DFT results

r2SCAN+rVV10 run on hydroxylated α-Al₂O₃(0001) slab carrying 15.3 bridging OH groups per square nanometer of surface, Hf atom (in ClHf; bonded to Cl, and to 3 O of the surface) of the adsorbed product of the step O-H* + (O)2HfCl2* → (O)3HfCl* + HCl (earlier: HfCl4 binds at O-H and loses Cl as HCl, then the grafted group loses Cl as HCl to another O-H), θ = 0.73 nm⁻² (remark: the product may have lower forms) finished: Hf–Cl bond length = 2.39 angstrom, closest Hf–O contact distance to the surface = 1.90 angstrom, longest Hf–O bond length to the surface = 1.92 angstrom, height above the topmost non-hydrogen atom of the adsorbate-free surface = 0.9 angstrom